DFT results

formula  symmetry  case  functional  remark  γ_surf [J/m2]
LaIr₂GeP  P4/nmm  (100) surface, 4.1 Å film  r2SCAN+SOC  -  1.23
RuRh₄Al₅  P4/mmm  (101) surface, 5.8 Å film  optPBE-vdW  doubtful: it includes the strain energy of another functional's geometry  2.65
ScPdP  Pnma  (001) surface, 11.2 Å film  MACE-MPA-0 (machine-learned potential)  -  1.63
AgZn₂AlSe₄  I-42m  (100) surface, 11.5 Å film  PBEsol  -  0.65
FeCoNi₃  I4mm  (100) surface, 3.7 Å film  EAM (force field)  -  2.06
Co₂Pt₂Ni₃  I4/mmm  (001) surface, 12.2 Å film  EAM (force field)  -  2.65
Sn₂Ge₃C  Imm2  (100) surface, 9.7 Å film  LDA  -  0.72
AuBi  P6₃/mmc  (10-10) surface, 4.0 Å film  HSE06  doubtful: it includes the strain energy of another functional's geometry  0.25
YSeF  P63/mmc  (11-20) surface, 9.9 Å film  r2SCAN  -  0.84
ScAuAgGa  F-43m  (110) surface, 4.6 Å film  vdW-DF  doubtful: it includes the strain energy of another functional's geometry  0.94
MnGeO3  C2/c  (001) surface, 10.3 Å film  PBEsol  not the ground state  0.95
Ti6Ta2Mo  P-3  (0001) surface, 11.2 Å film  N12  doubtful: it includes the strain energy of another functional's geometry  2.36
RhPtGe₂  Pmn2₁  (010) surface, 5.5 Å film  optPBE-vdW  doubtful: it includes the strain energy of another functional's geometry  1.72
CaMg₅Se₆  C2/m  (010) surface, 17.6 Å film  r2SCAN  -  0.88
Zn₆Se₅Te  P31m  (10-10) surface, 18.1 Å film  PET-OMAD-S (machine-learned potential)  -  0.34
Au₃SnSb₂  I4/mmm  (100) surface, 4.0 Å film  r2SCAN  -  0.51
ordered Mg₀.₅Zn₀.₅O  Pna2₁  (100) surface, 11.3 Å film  r2SCAN  -  1.31
thorium disulfide  Fm-3m  (110) surface, 11.7 Å film  PBEsol  -  0.77
WRh3  I4/mmm  (100) surface, 7.6 Å film  HSE06  doubtful: it includes the strain energy of another functional's geometry  2.91
CrTiHfN₃  P3m1  (11-20) surface, 4.6 Å film  MACE-MPA-0 (machine-learned potential)  not the ground state  2.39
LaAu₂AgAl₂  P-3m1  (11-20) surface, 11.0 Å film  PET-OMAD-S (machine-learned potential)  -  1.09
ZnSiO3  Pnc2  (010) surface, 3.6 Å film  SevenNet-l3i5+D3(BJ) (machine-learned potential)  -  1.25
Mg₃Y₃Au₂Cu  P-62m  (10-10) surface, 6.5 Å film  PBEsol  -  1.32
Mg2Cd3Se3Te2  R3m  (11-20) surface, 6.6 Å film  HSE06  -  0.33